1. amorphous SiO2 with 4.1 OH per nm², reaction O-H* + O-Hf(NEt2)3* → (O)2Hf(NEt2)2* + HNEt2 (later ligand exchange; following O-H* + Hf(NEt2)4 → O-Hf(NEt2)3* + HNEt2; the grafted Hf is bonded to one O of the surface), 1.45 nm² cell: RPBE//r²SCAN+rVV10 (remark: r2SCAN+rVV10 missed its lab check on barriers; may be largely strain; one patch of a glass that a learned potential made) energy barrier 0.65 eV, ΔE‡_rev (adsorbed products) 0.73 eV, effective energy barrier including the desorption step (largest climb from any state to any later state) 0.65 eV
2. Si(100)-(2×1):H with one H per dimer atom, reaction Si-H* + MoCl5 → Si-MoCl4* + HCl, 1.18 nm² cell: r²SCAN+rVV10 (remark: this method missed its lab check on barriers) transition-state energy relative to the adsorbed state 0.76 eV, ΔE‡ relative to the separated reactants 0.02 eV